ScRh<sub>2</sub>Pt<sub>2</sub>In<sub>3</sub> [Cm] by r2SCAN meta-GGA => density ρ 12.08 g/cm³, average nearest-neighbour interatomic distance 2.789 angstrom, average nearest-neighbor distance around Rh (CN = 8) 2.822 angstrom, average nearest-neighbor distance around Pt (CN = 8) 2.822 angstrom
BaSrAl4O8 [P1] by DFT (PBEsol) => density ρ 3.827 g/cm³, average nearest-neighbour interatomic distance 1.874 angstrom, cell parameter a 5.135 angstrom, b lattice parameter 5.164 angstrom, c-axis length 8.648 angstrom, average nearest-neighbor distance around Sr (CN = 5) 2.602 angstrom
La<sub>4</sub>Ag<sub>3</sub>Au [Pm] by r2SCAN meta-GGA => density ρ 7.887 g/cm³, average nearest-neighbour interatomic distance 3.094 angstrom, cell parameter a 5.966 angstrom, b lattice parameter 4.938 angstrom, c-axis length 7.692 angstrom, conventional unit cell angle β 90.15 degrees
Ba<sub>2</sub>SrPbO<sub>5</sub> [P-42m] by HSE06 hybrid DFT => density ρ 5.930 g/cm³, average nearest-neighbour interatomic distance 2.308 angstrom, cell parameter a 5.839 angstrom, c-axis length 5.334 angstrom, average nearest-neighbor distance around Ba (CN = 6) 2.739 angstrom, average nearest-neighbor distance around Sr (CN = 6) 2.610 angstrom
Hf3TaS2Te5Se [Pm] by r2SCAN+D3(BJ) => density ρ 7.588 g/cm³, average nearest-neighbour interatomic distance 2.667 angstrom, cell parameter a 9.129 angstrom, b lattice parameter 3.762 angstrom, c-axis length 9.543 angstrom, conventional unit cell angle β 90.99 degrees
V<sub>2</sub>Co<sub>2</sub>RhPt [Pm] by r2SCAN meta-GGA => density ρ 11.49 g/cm³, average nearest-neighbour interatomic distance 2.556 angstrom, average nearest-neighbor distance around Rh (CN = 12) 2.623 angstrom, average nearest-neighbor distance around Co (CN = 12) 2.594 angstrom
Cu<sub>3</sub>Ag<sub>4</sub>AuAl [Cm] by r2SCAN meta-GGA => density ρ 10.31 g/cm³, average nearest-neighbour interatomic distance 2.692 angstrom, cell parameter a 11.87 angstrom, b lattice parameter 3.862 angstrom, c-axis length 8.357 angstrom, conventional unit cell angle β 134.7 degrees
Cd<sub>4</sub>ZnSe<sub>5</sub> [I-4] by HSE06 hybrid DFT => density ρ 5.452 g/cm³, average nearest-neighbour interatomic distance 2.566 angstrom, cell parameter a 9.566 angstrom, c-axis length 6.057 angstrom, average nearest-neighbor distance around Se (CN = 4) 2.623 angstrom
Ta<sub>4</sub>Nb<sub>2</sub>MoWCo<sub>4</sub> [Amm2] by r2SCAN meta-GGA => density ρ 13.18 g/cm³, average nearest-neighbour interatomic distance 2.539 angstrom, cell parameter a 4.916 angstrom, b lattice parameter 8.639 angstrom, c-axis length 8.456 angstrom, average nearest-neighbor distance around Mo (CN = 15) 2.951 angstrom
AgAuCuGa<sub>2</sub> [Fmm2] by r2SCAN meta-GGA => density ρ 10.63 g/cm³, average nearest-neighbour interatomic distance 2.570 angstrom, average nearest-neighbor distance around Ag (CN = 10) 2.799 angstrom, average nearest-neighbor distance around Au (CN = 10) 2.800 angstrom
In<sub>4</sub>SiGeS<sub>10</sub> [P1] by HSE06 hybrid DFT => density ρ 3.205 g/cm³, average nearest-neighbour interatomic distance 2.247 angstrom, cell parameter a 7.314 angstrom, b lattice parameter 7.608 angstrom, c-axis length 10.12 angstrom, average nearest-neighbor distance around Ge (CN = 4) 2.231 angstrom
FrK<sub>2</sub>AgAu<sub>2</sub>Bi<sub>2</sub> [C2/m] by HSE06 hybrid DFT => density ρ 7.254 g/cm³, average nearest-neighbour interatomic distance 3.151 angstrom, cell parameter a 11.05 angstrom, b lattice parameter 6.599 angstrom, c-axis length 8.430 angstrom, conventional unit cell angle β 114.6 degrees
Pd6Cu6InSn2 [C2/m] by r2SCAN meta-GGA => density ρ 10.29 g/cm³, average nearest-neighbour interatomic distance 2.628 angstrom, cell parameter a 8.389 angstrom, b lattice parameter 11.96 angstrom, c-axis length 5.976 angstrom, conventional unit cell angle β 132.4 degrees
ZrTiTa<sub>3</sub>Si<sub>4</sub> [P2<sub>1</sub>] by r2SCAN meta-GGA => density ρ 9.123 g/cm³, average nearest-neighbour interatomic distance 2.539 angstrom, cell parameter a 6.628 angstrom, b lattice parameter 6.800 angstrom, c-axis length 6.793 angstrom, conventional unit cell angle β 109.2 degrees
Bi4STe2Se3 [Cm] by HSE06+D3 => density ρ 7.414 g/cm³, average nearest-neighbour interatomic distance 2.883 angstrom, cell parameter a 20.10 angstrom, b lattice parameter 4.197 angstrom, c-axis length 7.271 angstrom, conventional unit cell angle β 96.80 degrees
W2Sn2Te5S3 [P1] by rVV10 => density ρ 6.639 g/cm³, average nearest-neighbour interatomic distance 2.634 angstrom, cell parameter a 6.861 angstrom, b lattice parameter 7.054 angstrom, c-axis length 7.938 angstrom, average distance between each Te atom and its closest neighbour 2.813 angstrom
Pu<sub>2</sub>SbP [P4/mmm] by DFT (PBEsol) => density ρ 10.37 g/cm³, average nearest-neighbour interatomic distance 2.949 angstrom, average nearest-neighbor distance around Sb (CN = 6) 2.949 angstrom, average nearest-neighbor distance around P (CN = 6) 2.949 angstrom
GeC<sub>7</sub> [Cm] by r2SCAN meta-GGA => density ρ 4.526 g/cm³, average nearest-neighbour interatomic distance 1.602 angstrom, cell parameter a 10.12 angstrom, b lattice parameter 2.679 angstrom, c-axis length 4.750 angstrom, conventional unit cell angle β 116.8 degrees
K<sub>6</sub>ZnCdH<sub>10</sub> [I-42m] by DFT (PBEsol) => density ρ 2.225 g/cm³, average nearest-neighbour interatomic distance 2.155 angstrom, cell parameter a 7.466 angstrom, c-axis length 11.31 angstrom, average nearest-neighbor distance around Zn (CN = 4) 1.652 angstrom, average nearest-neighbor distance around Cd (CN = 4) 1.805 angstrom
Pu<sub>2</sub>ZnPd<sub>3</sub> [R-3m] by DFT (PBEsol) => density ρ 13.49 g/cm³, average nearest-neighbour interatomic distance 2.727 angstrom, cell parameter a 5.499 angstrom, c-axis length 12.31 angstrom, average nearest-neighbor distance around Zn (CN = 6) 2.594 angstrom, average nearest-neighbor distance around Pd (CN = 6) 2.698 angstrom
InGaSeS [Ima2] by r2SCAN meta-GGA => density ρ 4.947 g/cm³, average nearest-neighbour interatomic distance 2.533 angstrom, cell parameter a 6.199 angstrom, b lattice parameter 8.006 angstrom, c-axis length 7.997 angstrom, average nearest-neighbor distance around Se (CN = 2) 2.436 angstrom
Sr3Zn6Al3Si2Ge [C2] by r2SCAN meta-GGA => density ρ 4.849 g/cm³, average nearest-neighbour interatomic distance 2.682 angstrom, cell parameter a 5.974 angstrom, b lattice parameter 11.05 angstrom, c-axis length 9.412 angstrom, conventional unit cell angle β 107.5 degrees
Co<sub>2</sub>IrNi<sub>3</sub>GeSi<sub>5</sub> [Pmm2] by r2SCAN meta-GGA => density ρ 8.142 g/cm³, average nearest-neighbour interatomic distance 2.322 angstrom, cell parameter a 2.897 angstrom, b lattice parameter 3.413 angstrom, c-axis length 14.42 angstrom, average nearest-neighbor distance around Co (CN = 6) 2.397 angstrom
Mg<sub>2</sub>Cd<sub>4</sub>TeSe<sub>5</sub> [P1] by HSE06 hybrid DFT => density ρ 4.849 g/cm³, average nearest-neighbour interatomic distance 2.619 angstrom, cell parameter a 7.526 angstrom, b lattice parameter 7.530 angstrom, c-axis length 7.545 angstrom, average nearest-neighbor distance around Te (CN = 4) 2.785 angstrom